Computed values

revPBE run on vanadium(IV) oxide(R), (100) slab, 9.1 Å film finished: work function = 5.51 eV; vs expt.: VO2 (P21/c): work function = 4.81 eV
PBE run on monoclinic NiPdSi2 (No. 11), (110) slab, 8.6 Å film (remark: doubtful: it includes the strain energy of another functional's geometry) finished: surface energy = 1.55 J/m²